First-principles data

formula, space group, case, theory, remark, result, observed
monoclinic Y4GaO6(AsO4), "Cc, No. 9", -, r2SCAN, -, volume per atom 14 A^3/atom, -
ReRuAlSi2, Cmcm, -, r2SCAN, -, formation energy from the elements -0.6 eV/atom, -
(H3O)3Cd3(HCl)3I6ClF2, Cm, -, r2SCAN, -, volume per atom 21 A^3/atom, -
orthorhombic Y3Cu6Sn5, "Immm, No. 71", -, r2SCAN, -, magnetic moment per atom 0.0 μB/atom, -
palmierite-type Ba3V2O8, -, -, r2SCAN, without LO-TO splitting, highest phonon wavenumber at q = 0 (without LO–TO splitting) 871 cm^-1, -
lambda-Ta2O5, -, -, r2SCAN, -, calculated density 8.51 g/cc; E_hull (compound itself excluded from the hull) 22 meV per atom; cohesive energy Ec 7.37 eV/atom, "Ta2O5 (phase not stated): density 8.2 g/cm³ (printed as specific gravity), cohesive energy 7.16 eV per atom (atomization enthalpy at 298 K, from measured heats, thermochemical cycle)"
orthorhombic LaY3N4, "Pmn21, No. 31", (0 1 0) slab, r2SCAN, -, surface energy 1.0 J/m^2, -
rhombohedral CsZr4N5, "R-3m, No. 166", -, r2SCAN+rVV10, -, calculated energy gap 0.0 eV, -